Simulation summary

When Cs4MgCdSi2 [C2/m] is calculated with HSE, the computed lowest direct band-gap energy E_dir is 0.714 eV. We ran BLYP on PbMgSe2 [C2/m] and found that its computed lowest direct band-gap energy E_dir is 1.627 eV. When BiScOS2 [P4/nmm] is calculated with r²SCAN, the computed lowest direct band-gap energy E_dir is 0.834 eV. When Zr3Se5Te [R3] is calculated with GGA-PBEsol (remark: doubtful: the gap is so narrow that the bands may be crossed or inverted), the computed lowest direct band-gap energy E_dir is 0.821 eV. When BeNaKGeCl6 [R3] is calculated with GGA-PBEsol, the computed lowest direct band-gap energy E_dir is 4.090 eV. When C11H17NO3 [P1] (at 4 GPa) is calculated with PBEsol+D3(BJ), the computed lowest direct band-gap energy E_dir is 4.163 eV. We ran HSE06+D3 on PF3 [Ama2] (-1.5% biaxial strain in the (100) plane) and found that its computed lowest direct band-gap energy E_dir is 7.497 eV, its hole effective mass m_h* harmonically averaged over directions is 4.600 m₀, its E(ε) − E(0) is 1.079 meV atom⁻¹ and its mean in-plane stress (negative in compression) is -0.192 GPa. We ran HSE on KNaSrCaI6 [R3] (+2% uniaxial strain along [11-20], other dimensions held) and found that its computed lowest direct band-gap energy E_dir is 5.130 eV.